Computed values

Calculations on the reaction O-BEt2* + NH3 → O-BEt(NH2)* + C2H6 (co-reactant's ligand exchange; following O-H* + BEt3 → O-BEt2* + C2H6; the grafted B is bonded to one O of the surface) on (101) surface of α-cristobalite SiO₂ with 4.9 Q³ silanols per nm² (1.63 nm² cell) with r²SCAN+rVV10 (remark: not checked against measurements) yield a ΔE_ads of the pre-reaction complex (negative when bound) of -0.89 eV, a reaction energy with reactants and products at infinite separation of -1.21 eV, a reaction energy ΔE at the best site sampled, with reactants and products at infinite separation of -1.32 eV, a reaction energy from isolated reactants to adsorbed products (before desorption) of -1.19 eV and a volatile by-product desorption energy of -0.02 eV. With HSE06-D3(BJ)//r²SCAN+rVV10 with a ωB97M-V cluster correction, we obtain for the reaction GeCl2(g) + H* → GeHCl2* (insertion in a surface bond) at a surface Ge atom on H-covered Ge(111) (1.25 nm² cell) (remark: not checked against measurements) an adsorption energy of the reactant before it reacts (negative values mean binding) of -0.49 eV and a reaction energy ΔE, separated reactants → product of -1.11 eV. Calculations on the reaction H(g) + Br* → HBr(g) (abstraction by a radical) at a surface Si atom on bromine-covered silicon (111) surface (1.15 nm² cell) with HSE06-D3(BJ)//r²SCAN+rVV10 (remark: not checked against measurements; its electronic state is in doubt) yield an adsorption energy of the reactant before it reacts (negative values mean binding) of -0.32 eV. With HSE06-D3(BJ)//r²SCAN+rVV10 with a CCSD(T) cluster correction, we obtain for the etch step (*N)2(*NH)Si(OH) + HCl(g) → (*N)2(*NH)SiCl + H2O(g) (HCl replacing OH) on (0001)-oriented β-Si₃N₄ covered by NH₂ and NH species at respective areal densities of 6.0 and 6.0 per nm² (1.50 nm² cell) (remark: not checked against measurements; a proton is already shared or passed in the adsorbed state) a ΔE_ads prior to reaction (< 0 when bound) of -0.82 eV.